Calculated properties

Q: What does B3LYP-D4/C-PCM with no outer waters give for [RuO2F(OH)2]⁻ in aqueous solution (trigonal bipyramidal, singlet) (remark: a closed shell was kept, though an open one is lower)?
A: The r(Ru–F) is 2.043 Å, the Ru–O(oxo) bond distance is 1.689 Å, the shortest Ru–O(hydroxo) bond distance is 1.889 Å and the largest Ru–O(hydroxido) bond distance is 1.943 Å.

Task: estimate the B3LYP-D4/C-PCM with no outer waters result for [RuF(OH)3(H2O)2]⁻ in aqueous solution (octahedral, doublet).
Answer: r(Ru–F) 2.047 Å, shortest Ru–O(hydroxo) bond distance 1.964 Å, largest Ru–O(hydroxido) bond distance 2.048 Å, minimum Ru–O(H2O) bond distance 2.182 Å and longest Ru–O(H2O) bond 2.196 Å

Q: What does B3LYP-D4/C-PCM with no outer waters give for the [RuF(OH)(H2O)4]²⁺ complex in water (octahedral, triplet)?
A: The r(Ru–F) is 1.903 Å, the Ru–O_OH distance is 1.858 Å, the minimum Ru–O(H2O) bond distance is 2.034 Å and the longest Ru–O(H2O) bond is 2.053 Å.

Task: estimate the B3LYP-D4/C-PCM with no outer waters result for the water-solvated [RuO2F(OH)(H2O)] complex (trigonal bipyramidal, triplet).
Answer: r(Ru–F) 1.933 Å, Ru–O(oxo) bond distance 1.710 Å, Ru–O_OH distance 1.867 Å and Ru–O_w bond distance 2.115 Å

Q: What does B3LYP-D4/C-PCM with no outer waters give for the aqueous [RuF6]³⁻ ion (octahedral, doublet)?
A: The r(Ru–F) is 2.033 Å.

Q: What does B3LYP-D4/C-PCM with no outer waters give for the [RuF(OH)5]²⁻ dianion in the aqueous phase (octahedral, triplet) (remark: a species may have a lower form)?
A: The r(Ru–F) is 1.993 Å, the shortest Ru–O(hydroxo) bond distance is 1.959 Å and the largest Ru–O(hydroxido) bond distance is 2.012 Å.